First-principles data

InGaZnO4 in the amorphous state, O atom (bonded to 3 In and 1 Ga; to 2 In and 1 Ga without the defect; 3.96 Å from the defect) at an O vacancy (charge 0; the missing O was bonded to 1 Ga and 2 Zn; nearest metals Ga at 1.5 Å, Zn at 1.5 Å, Zn at 2.2 Å, Ga at 3.2 Å and Ga at 3.6 Å); HSE06 on r2SCAN geometries (remark: such values missed their lab check; a learned potential made the glass); quadrupole coupling C_Q of ¹⁷O: 3.14 MHz